Computed values

When Fm-3m NaCl(110)/Cmcm InPO4(112) is calculated with r2SCAN+rVV10, the work of separation is 0.605 J/m2, the shortest nearest-neighbour distance across the interface is 2.19 Å and the interface dipole Δ is -1.87 eV.
We ran DFT (r2SCAN) on a film of Hf3Si2 on ZnSe(110) and found that its interface energy E_int is 0.328 J/m2.
When Fm-3m Ir(111) on Pm-3n V3Ge(100), fit 3 is calculated with r2SCAN+rVV10, the work of separation is 5.52 J/m2, the shortest nearest-neighbour distance across the interface is 2.47 Å and the work function difference (Ir minus V3Ge) is 1.31 eV.
We ran r2SCAN+rVV10 on Pmmn Ag3Sn(001)/R3c LiNbO3(11-20) and found that its shortest nearest-neighbour distance across the interface is 2.25 Å and its interface dipole Δ is -0.0162 eV.
When the MgTiO3(10−14)–Fe(110) interface is calculated with r2SCAN+rVV10, the equilibrium interface separation d_eq is 1.28 Å.
We ran r2SCAN with HSE06 band edges on the a-HfSiO4/Pt3Au interface (remark: a learned potential made the glass; doubtful) and found that its φ_Bp is 3.35 eV.
We ran r2SCAN+rVV10 on the PtSTe/PtTe2 vdW heterojunction and found that its interfacial binding energy (E_b) is 14.8 meV Å⁻², its interface spacing is 3.76 Å and its interface dipole Δ is -0.118 eV.
We ran r2SCAN+rVV10 on P4_2/mnm RuO2(101)/R-3c LaAlO3(0001), lattice match 4 and found that its shortest nearest-neighbour distance across the interface is 2.04 Å and its interface dipole Δ is 1.88 eV.